With HSE06, we obtain for orthorhombic Co3 Cu6 Ti1 Zr2 (space group Fmmm) (-0.8% equibiaxial strain in (001)) a density of states within about 0.4 eV of the Fermi energy of 0.259 states/eV per atom, an elastic strain energy of 1.169 meV/atom and an avg. in-plane stress (+ = tension) of -1.564 GPa. Calculations on cubic Al8 Cu3 Ir1 (space group Pm-3m) with r2SCAN+SOC yield a density of states within about 0.4 eV of the Fermi energy of 0.382 states/eV per atom. Calculations on tetragonal Al2 Co1 Fe1 (space group P4/mmm) (ordering with P4/mmm symmetry, 67% of pairs unlike) with LDA yield a density of states within about 0.4 eV of the Fermi energy of 0.805 states/eV per atom, a spin polarization near EF of -24.63 %, a largest atomic spin magnetic moment of 0.393 μ_B, a spin-orbit-induced magnetic anisotropy energy (positive for an easy axis) of 0.014 meV/atom, a magnetocrystalline anisotropy energy density (positive for an easy axis) of 0.201 MJ/m³ and an orbital magnetic moment of the most magnetic element of 0.035 μ_B. Calculations on Zr6CuAuAl4 (space group I4/mmm) with TASK yield a density of states within about 0.4 eV of the Fermi energy of 0.628 states/eV per atom. Calculations on Sn4Zn4Se7Te (space group P3m1) (on the lattice of Hg4Zn4Se7Te) with r²SCAN yield a density of states within about 0.4 eV of the Fermi energy of 0.128 states/eV per atom. Calculations on W3TaS6Se2 (space group P3m1) with rVV10 yield a density of states within about 0.4 eV of the Fermi energy of 0.194 states/eV per atom, a Hill shear modulus of 33.56 GPa, a modulus of elasticity (Hill average) of 84.13 GPa, an elastic constant C11 of 200.0 GPa, an elastic constant C12 of 53.71 GPa and an elastic constant C13 of 12.24 GPa. With r2SCAN+rVV10, we obtain for tetragonal Al1 Li1 Pd1 Zr1 (space group P4/nmm) a density of states within about 0.4 eV of the Fermi energy of 0.350 states/eV per atom. Calculations on Ni4AgPdSn8 (space group C2/m) with r2SCAN+rVV10 yield a density of states within about 0.4 eV of the Fermi energy of 0.329 states/eV per atom. With PBEsol, we obtain for orthorhombic Mo1 Ta3 W2 (space group Cmmm) (+1% equibiaxial strain in (100)) a density of states within about 0.4 eV of the Fermi energy of 0.740 states/eV per atom and an avg. in-plane stress (+ = tension) of 3.062 GPa. Calculations on hexagonal Al2 N2 Ti3 V1 (space group P-6m2) with r²SCAN yield a density of states within about 0.4 eV of the Fermi energy of 0.485 states/eV per atom and an energy difference ΔE with respect to the P3m1 ordered configuration of 0.049 meV/atom. Calculations on orthorhombic Ni3 Pt5 (space group Cmmm) (FM) with MS-B86bl yield a density of states within about 0.4 eV of the Fermi energy of 1.177 states/eV per atom, a spin polarization near EF of -35.74 % and a largest atomic spin magnetic moment of 0.913 μ_B. Calculations on Ti4SeTe7 (space group Pm) (on the lattice of Mo4SeTe7) with r²SCAN yield a density of states within about 0.4 eV of the Fermi energy of 0.560 states/eV per atom. With r2SCAN+D3(BJ), we obtain for trigonal Nb1 S7 Se1 W3 (space group P3m1) ((0001) in-plane biaxial strain of +1.5%, no out-of-plane cell relaxation) a density of states within about 0.4 eV of the Fermi energy of 0.204 states/eV per atom. With PBEsol, we obtain for orthorhombic Al5 Re3 (space group Cmmm) a density of states within about 0.4 eV of the Fermi energy of 0.769 states/eV per atom. Calculations on tetragonal Ca4 Hf3 O12 Ru1 (space group P4/mmm) with r²SCAN yield a density of states within about 0.4 eV of the Fermi energy of 0.099 states/eV per atom, a spin polarization near EF of -83.52 % and a largest atomic spin magnetic moment of 1.566 μ_B. Calculations on monoclinic ordered NiTe₀.₅Se₁.₅ (space group C2/m) with r2SCAN+D3(BJ) yield a density of states within about 0.4 eV of the Fermi energy of 0.470 states/eV per atom. With r²SCAN, we obtain for tetragonal Co1 Ga1 Rh1 Ti1 (space group I-4m2) a density of states within about 0.4 eV of the Fermi energy of 0.328 states/eV per atom and a largest atomic spin magnetic moment of 1.356 μ_B. With PBEsol, we obtain for tetragonal Co1 Ge1 La1 (space group P4/nmm) (FM) a density of states within about 0.4 eV of the Fermi energy of 0.773 states/eV per atom, a spin polarization near EF of 12.74 % and a largest atomic spin magnetic moment of 0.447 μ_B. With PBEsol, we obtain for monoclinic Mo1 Nb2 O8 (space group C2/m) a density of states within about 0.4 eV of the Fermi energy of 0.175 states/eV per atom. With r²SCAN, we obtain for orthorhombic Ir1 Mo1 (space group Pnma) (-1% uniaxial deformation along [001]) a density of states within about 0.4 eV of the Fermi energy of 0.746 states/eV per atom, an elastic strain energy of 2.249 meV/atom and a uniaxial stress (+ tensile, − compressive) of -4.446 GPa. Calculations on hexagonal Fe3 Ta2 V1 (space group P6₃/mmc) with AM05 yield a density of states within about 0.4 eV of the Fermi energy of 1.256 states/eV per atom, a spin polarization near EF of -10.31 % and a largest atomic spin magnetic moment of 1.377 μ_B. Calculations on orthorhombic Al5 Cu6 Ta1 (space group Cmmm) (+0.8% equibiaxial strain in (001)) with r2SCAN+SOC yield a density of states within about 0.4 eV of the Fermi energy of 0.369 states/eV per atom, an elastic strain energy of 0.465 meV/atom and an avg. in-plane stress (+ = tension) of 0.645 GPa. Calculations on monoclinic Pd1 Pt3 Si4 (space group Cm) with HISS yield a density of states within about 0.4 eV of the Fermi energy of 0.193 states/eV per atom. With r²SCAN, we obtain for W3VN4 (space group Fmm2) a density of states within about 0.4 eV of the Fermi energy of 0.510 states/eV per atom.